Computed values

crystal, space group, case, method, remark, formation energy relative to the unstrained crystal at -1.5% hydrostatic volume strain [meV], formation energy relative to the unstrained crystal at +1.5% hydrostatic volume strain [meV], "strain-induced change in formation energy, (001) biaxial strain of -2% [meV]", "strain-induced change in formation energy, (001) biaxial strain of +2% [meV]", "ΔE^f (σ ∥ [100], ε = -1%) [meV]", "ΔE^f (σ ∥ [100], ε = +1%) [meV]"
MnP-type nickel monosilicide, No. 62, S_{Si}, PBEsol, not checked against measurements, 21, -21, 25, -53, 1, -4